DFT results

Compound & Space group & Theory & Result & measured \\
\hline
CrNb$_3$Se$_8$ & R3m, #160 & r2SCAN+rVV10 & crystallographic density D$_x$ 6.06 g/cc; cohesive energy 4.70 eV atom⁻¹; density of states at the Fermi energy 0.129 per eV per atom & - \\
Sr$_3$MgO$_4$ & Pmmm, #47 & r2SCAN+U & crystallographic density D$_x$ 4.66 g/cc & - \\
CoTe2 & Pa-3 & r2SCAN+rVV10 & crystallographic density D$_x$ 8.19 g/cc; cohesive energy 3.51 eV atom⁻¹; density of states at the Fermi energy 0.246 per eV per atom & CoTe2 (marcasite, Pnnm): density 8 g/cm³ (from X-ray cell), cohesive energy 3.1 eV per atom (atomization enthalpy at 298 K, emf cell) \\
rock-salt ScS & Fm$\bar{3}$m, #225 & DFT (r2SCAN) & crystallographic density D$_x$ 3.62 g/cc; cohesive energy 5.58 eV atom⁻¹; density of states at the Fermi energy 0.513 per eV per atom & density 3.59 g/cm³ (pycnometry) \\
rock-salt LaTe & - & SCAN & crystallographic density D$_x$ 6.50 g/cc; density of states at the Fermi energy 0.70 per eV per atom & density 6.68 g/cm³ (cubic, theoretical density) \\
Ga$_2$NbO$_5$ & P$\bar{1}$, #2 & DFT (r2SCAN) & crystallographic density D$_x$ 5.28 g/cc; formation energy with respect to competing phases 70 meV per atom; cohesive energy 5.59 eV atom⁻¹ & - \\
Pt$_3$RhO$_5$ & P2/m, #10 & r2SCAN+rVV10 & crystallographic density D$_x$ 12.03 g/cc; formation energy with respect to competing phases 77 meV per atom; cohesive energy 4.87 eV atom⁻¹; density of states at the Fermi energy 0.32 per eV per atom & - \\
ZnHfMoO6 & P-1 & DFT (r2SCAN) & crystallographic density D$_x$ 7.03 g/cc; formation energy with respect to competing phases 23 meV per atom; cohesive energy 5.96 eV atom⁻¹ & - \\
YRh$_3$B$_2$ & P6/mmm, #191 & DFT (r2SCAN) & crystallographic density D$_x$ 8.86 g/cc; formation energy with respect to competing phases 1 meV per atom; cohesive energy 6.23 eV atom⁻¹; density of states at the Fermi energy 0.36 per eV per atom & - \\
Hf$_6$V$_2$Ge & Amm2, #38 & DFT (r2SCAN) & crystallographic density D$_x$ 11.60 g/cc; formation energy with respect to competing phases 88 meV per atom; cohesive energy 5.86 eV atom⁻¹; density of states at the Fermi energy 0.65 per eV per atom & - \\
GaHfSbO6 & Pc & r2SCAN+rVV10 & crystallographic density D$_x$ 7.83 g/cc; formation energy with respect to competing phases 28 meV per atom; cohesive energy 5.80 eV atom⁻¹ & - \\
Mg2Nb2MnIr3 & Pn-3m & DFT (r2SCAN) & crystallographic density D$_x$ 11.56 g/cc; formation energy with respect to competing phases 73 meV per atom; cohesive energy 5.54 eV atom⁻¹; density of states at the Fermi energy 0.447 per eV per atom & - \\
SbAsS3 & P21/c & r2SCAN+rVV10 & crystallographic density D$_x$ 3.88 g/cc; formation energy with respect to competing phases 24 meV per atom; cohesive energy 3.24 eV atom⁻¹ & density 3.92 g/cm³ (getchellite, measured specific gravity) \\
CoF2 & P42/mnm & r2SCAN+U & crystallographic density D$_x$ 4.58 g/cc; formation energy with respect to competing phases -365 meV per atom & density 4.46 g/cm³ (298 K) \\
Fe$_2$O(SO$_4$)$_2$·6H$_2$O & P$\bar{1}$, #2 & r2SCAN+U & crystallographic density D$_x$ 2.11 g/cc; formation energy with respect to competing phases 39 meV per atom & - \\
Ta2NiO4Se2 & Pmm2 & r2SCAN+rVV10 & crystallographic density D$_x$ 7.90 g/cc; formation energy with respect to competing phases 56 meV per atom; cohesive energy 6.39 eV atom⁻¹; density of states at the Fermi energy 0.21 per eV per atom & - \\
Al$_2$MoSe$_4$ & P$\bar{1}$, #2 & r2SCAN+rVV10 & crystallographic density D$_x$ 4.79 g/cc; formation energy with respect to competing phases 59 meV per atom; cohesive energy 4.29 eV atom⁻¹ & - \\
In$_4$As$_2$Se$_3$ & P2$_1$, #4 & r2SCAN+rVV10 & crystallographic density D$_x$ 5.45 g/cc; formation energy with respect to competing phases 13 meV per atom; cohesive energy 3.28 eV atom⁻¹ & - \\
Mn$_5$FeGe$_2$ & P$\bar{4}$m2, #115 & DFT (r2SCAN) & crystallographic density D$_x$ 7.56 g/cc; formation energy with respect to competing phases 24 meV per atom; cohesive energy 3.70 eV atom⁻¹; density of states at the Fermi energy 0.56 per eV per atom & - \\
HfSnSe$_3$ & Pnma, #62 & DFT (r2SCAN) & crystallographic density D$_x$ 6.30 g/cc; formation energy with respect to competing phases -5 meV per atom; cohesive energy 4.56 eV atom⁻¹ & - \\
ZnSnS & P2$_1$, #4 & r2SCAN+rVV10 & crystallographic density D$_x$ 4.83 g/cc; formation energy with respect to competing phases 59 meV per atom & - \\
Sc2B3N5 & P21 & DFT (r2SCAN) & crystallographic density D$_x$ 3.30 g/cc; formation energy with respect to competing phases 49 meV per atom; cohesive energy 6.71 eV atom⁻¹ & - \\
TiMnH & P4/nmm, #129 & DFT (r2SCAN) & crystallographic density D$_x$ 5.17 g/cc; cohesive energy 3.72 eV atom⁻¹; density of states at the Fermi energy 0.494 per eV per atom & - \\
Pt$_4$CuIn$_4$ & P$\bar{6}$m2, #187 & DFT (r2SCAN) & crystallographic density D$_x$ 12.66 g/cc; formation energy with respect to competing phases 66 meV per atom; cohesive energy 4.51 eV atom⁻¹; density of states at the Fermi energy 0.33 per eV per atom & - \\
ZnGaSe$_2$ & P$\bar{3}$m1, #164 & r2SCAN+rVV10 & crystallographic density D$_x$ 4.96 g/cc; formation energy with respect to competing phases 152 meV per atom; cohesive energy 3.13 eV atom⁻¹ & - \\
ZrTaOs$_2$ & Pm$\bar{3}$m, #221 & DFT (r2SCAN) & crystallographic density D$_x$ 16.25 g/cc; formation energy with respect to competing phases 73 meV per atom; cohesive energy 7.91 eV atom⁻¹; density of states at the Fermi energy 0.87 per eV per atom & - \\
Sr$_3$Tc$_4$O$_{12}$ & R$\bar{3}$m, #166 & DFT (r2SCAN) & crystallographic density D$_x$ 5.91 g/cc; formation energy with respect to competing phases 32 meV per atom; cohesive energy 5.62 eV atom⁻¹; density of states at the Fermi energy 0.39 per eV per atom & - \\
Mg$_3$TiO$_5$ & R$\bar{3}$m, #166 & DFT (r2SCAN) & crystallographic density D$_x$ 3.61 g/cc; formation energy with respect to competing phases 6 meV per atom; cohesive energy 5.78 eV atom⁻¹ & - \\
double perovskite Ca$_2$FeSbO$_6$ & - & r2SCAN+U & crystallographic density D$_x$ 5.03 g/cc; formation energy with respect to competing phases -19 meV per atom & - \\
GdCd$_4$O(BO$_3$)$_3$ & Cm, #8 & DFT (r2SCAN) & crystallographic density D$_x$ 6.13 g/cc; formation energy with respect to competing phases 6 meV per atom; cohesive energy 5.30 eV atom⁻¹ & - \\
LiBiS$_2$ & R$\bar{3}$m, #166 & r2SCAN+rVV10 & crystallographic density D$_x$ 5.49 g/cc; formation energy with respect to competing phases -10 meV per atom; cohesive energy 3.44 eV atom⁻¹ & - \\
YCu$_3$Ge$_2$ & P4/nmm, #129 & DFT (r2SCAN) & crystallographic density D$_x$ 7.43 g/cc; formation energy with respect to competing phases 11 meV per atom; cohesive energy 4.38 eV atom⁻¹; density of states at the Fermi energy 0.26 per eV per atom & - \\